Simulation summary

non-crystalline SiO₂ with free OH at an areal density of 1.4 nm⁻², etch step (*O)2Si(OH)2 + H2O(g) + H2O(g) → (*O)Si(OH)3 + *OH + H2O(g) (H2O breaking the Si-O back bond, with a second H2O as the proton's relay; once the site has reacted with 1 H2O), at the Si that starts bonded to O at 1.61, O at 1.63, O at 1.63 and O at 1.64 Å, whose 1.61 Å bond breaks, 1.45 nm² cell
functional: HSE06-D3(BJ)//r2SCAN+rVV10
remark: not checked against measurements; a better way to the gas may need less; one patch of a glass that a learned potential made; one site of one small amorphous model; the surface is metastable, as it has a lower form
desorption energy of the gas-phase product: 0.40 eV